First-principles data

unimolecular decomposition of VBr2(g) to VBr(g) and Br(g); r²SCAN-D4//ωB97X-D3(BJ) (remark: not checked against measurements); bond dissociation energy at 0 K: 4.12 eV
the gas-phase dissociation SnMe3(Me-amd) → SnMe3 + Me-amd, Me-amd: N,N'-dimethylacetamidinato; r²SCAN-D4//ωB97X-D3(BJ) (remark: not checked against measurements); bond dissociation energy at 0 K: 2.87 eV
gas-phase dissociation Te(vinyl)2 → Te(vinyl) + C2H3; B2GP-PLYP-D3(BJ)//ωB97X-D3(BJ) (remark: not checked against measurements); bond dissociation energy at 0 K: 2.62 eV
gas-phase dissociation Me2O → OCH3 + CH3, parent molecule: dimethyl ether; ωB97M-V//ωB97X-D3(BJ) (remark: not checked against measurements); bond dissociation energy at 0 K: 3.49 eV
gas-phase dissociation HfCp(NH2) → Hf(NH2) + Cp; PBE0-D3(BJ)//ωB97X-D3(BJ) (remark: not checked against measurements); bond dissociation energy at 0 K: 4.31 eV
unimolecular decomposition of BCl2(OH2)(g) to BCl(OH2)(g) and Cl(g); PBE0-D3(BJ)//ωB97X-D3(BJ) (remark: not checked against measurements; a ligand is only loosely held, with no true bond); bond dissociation energy at 0 K: 4.01 eV
gas-phase dissociation SnMe3I → SnMe2I + CH3; r²SCAN-D4//ωB97X-D3(BJ) (remark: not checked against measurements); bond dissociation energy at 0 K: 2.59 eV
gas-phase Mo(CO)4(N2) fragmentation yielding Mo(CO)3(N2) and CO; ωB97M-V//ωB97X-D3(BJ) (remark: not checked against measurements); bond dissociation energy at 0 K: 1.48 eV
unimolecular decomposition of TaH2Cl2(g) to TaH2Cl(g) and Cl(g); ωB97M-V//ωB97X-D3(BJ) (remark: not checked against measurements); bond dissociation energy at 0 K: 5.03 eV
unimolecular decomposition of MnOCl2(g) to MnCl2(g) and O(g); B2GP-PLYP-D3(BJ)//ωB97X-D3(BJ) (remark: not checked against measurements; spin-contaminated); bond dissociation energy at 0 K: 1.59 eV
the gas-phase dissociation GeH2(OH2) → GeH(OH2) + H; B2GP-PLYP-D3(BJ)//ωB97X-D3(BJ) (remark: not checked against measurements); bond dissociation energy at 0 K: 2.91 eV
gas-phase dissociation InHEt2 → InEt2 + H; CCSD(T)//ωB97X-D3(BJ) (remark: not checked against measurements); bond dissociation energy at 0 K: 2.99 eV